Computed values

crystal	space group	system	theory	remark	result
cubic NbSTe	F-43m, cubic	-	PBEsol	doubtful: the average over energy may be far from the value at the Fermi level itself, and can even change the other way	density of states within about 0.4 eV of the Fermi level 0.691 states/eV per atom
orthorhombic AlB2N3	Fmm2, orthorhombic	-	rev-vdW-DF2	-	lattice constant a 2.679 Å; lattice constant b 6.761 Å; lattice constant c 14.34 Å; density 2.317 g/cm³; mean distance to the nearest neighbour 1.497 Å
trigonal MgCdZnO3	P3m1, trigonal	+1.5% [1-100] uniaxial strain	PBE0	-	calculated band gap 3.17 eV
tetragonal Rb5PI2	P4/mmm, tetragonal	at p = 0.5 GPa	PBE0@PBE	-	calculated smallest direct gap 2.139 eV
Zr2N2S	P63/mmc	-3% uniaxial strain along [1-100]	LDA	-	electron effective mass 0.42 m_e
orthorhombic CoAgCu3	Imm2, orthorhombic	-1.5% axial strain along [010] at fixed cross-section	PBE	-	mean distance to the nearest neighbour 2.537 Å; shortest distance from Ag to its first shell of neighbours 2.643 Å; longest distance from Ag to its first shell of neighbours 2.735 Å
tetragonal WMoS6	P4/mmm, tetragonal	-	r²SCAN	doubtful: it includes the strain energy of another functional's geometry	formation energy -0.06 eV/atom
tetragonal Zn4HgS5	I-4m2, tetragonal	-	LDA	without LO-TO splitting	highest zone-center phonon 348 cm-1